DFT results

| formula | symmetry | case | method | remark | result |
|---|---|---|---|---|---|
| orthorhombic Ba4Ge3Bi | Amm2 | (001)-oriented surface | r2SCAN | on the first side of (001), N next to Ba, H to Ba and Ge | r2SCAN activation energy for NH3 dissociation from the gas phase 0.19 eV; r²SCAN barrier height ΔE‡ for dissociating adsorbed NH3 0.79 eV; TS energy for NH3 bond scission calculated with the r2SCAN meta-GGA 0.19 eV; r2SCAN final-state (FS) energy of NH3 split into neighbouring adsorbates -0.99 eV |
| LiBa2Sr2AgSc2HfO8Te2 | I-4m2 | - | r2SCAN | - | G-modulus 57 GPa; modulus of elasticity in tension 141 GPa |